Computed values

rev-vdW-DF2 run on surface dissociation step PF₃* + * → PF₂* + F* on Al/Ru-terminated RuAl(110) finished: r(P···F) of the scissile bond in the transition structure = 2.36 angstrom, TS imaginary mode frequency with a frozen slab (absolute value) = 122 1/cm, total net Bader charge of the adsorbed species in the TS geometry = -0.70 e, zero-point energy contribution to the forward activation barrier = -0.05 eV